Calculated properties

HSE06 on r2SCAN geometries predicts that a Zn atom (bonded to 4 O at 1.93 to 2.13 Å) (the higher in coupling of 2 such) in amorphous InGaZnO₄ cooled from the melt at 3 K/ps (defect-free, melt-quenched sample 2) (remark: such values missed their lab check; a learned potential made the glass) has a quadrupole coupling C_Q of ⁶⁷Zn of 24.7 MHz.